[DFT-HSE06] monoclinic AlO7Si2Tb (P2_1/c) (remark: 4f levels left out): theoretical E_g = 6.92 eV
[DFT-HSE06] orthorhombic CdHo4S2 (Cmcm) (remark: 4f levels left out): theoretical E_g = 0.00 eV